DFT results

We ran DFT (PBE) on the (11-20) surface of HfSiC$_2$ in No. 156 (d$_{slab}$ = 6.6 Å) and found that its VBM depth below vacuum is 3.8 eV.
When the (10-10) surface of Na$_2$LiGa$_3$S$_3$Se$_3$ in No. 157 (d$_{slab}$ = 11.1 Å) is calculated with DFT (PBEsol) (remark: doubtful: the cells may differ in a second way, such as a distortion that only some of them made, so their differences needn't come from the stated change), the VBM depth below vacuum is 6.0 eV.
When the (100) surface of Sr$_2$GaTaO$_6$ in No. 87 (d$_{slab}$ = 5.5 Å) is calculated with DFT (PBEsol), the VBM depth below vacuum is 5.0 eV.
We ran DFT (PBE) on a sheet of HfTiGe2Te8 and found that its VBM depth below vacuum is 4.6 eV.
When the (11-20) surface of CuPt-ordered In2AsSb in R3m (11.1 Å film) is calculated with DFT (PBE), the VBM depth below vacuum is 4.6 eV.
We ran DFT-LDA on the (11-20) surface of Al3BAs4 in R3m (7.7 Å film) and found that its VBM depth below vacuum is 5.4 eV.
We ran HSEsol on the (100) surface of Cd$_5$S$_2$Se$_2$Te in No. 119 (d$_{slab}$ = 6.5 Å) and found that its VBM depth below vacuum is 5.9 eV.
When the (001) surface of cotunnite-type CaF$_2$ (d$_{slab}$ = 13.9 Å) is calculated with PBE0@PBE, the VBM depth below vacuum is 9.8 eV. Measurements on CaF2 (Fm-3m) find an ionisation energy of 11.96 eV (printed as work function, Fermi energy plus half the gap).